DFT results

Compound	Method	Remark	ΔG_ads (harmonic approximation, 200 °C, 10 Pa) [eV]	ΔG_ads (harmonic approximation, 300 °C, 10 Pa) [eV]	ΔG_ads (harmonic approximation, 400 °C, 10 Pa) [eV]
SiF4(ads) on Mo(110)	rev-vdW-DF2	this method missed its lab check on binding energies	0.85	1.05	1.26
SiI3N(CH3)2 adsorbed on Si-terminated tetragonal MoSi2(112)	r2SCAN+rVV10//rev-vdW-DF2	the same calculation in rev-vdW-DF2 missed its lab check on binding energies	0.33	0.64	0.95
SiF3CH3(ads) on Ru(0001)	rev-vdW-DF2	this method missed its lab check on binding energies	0.82	1.04	1.26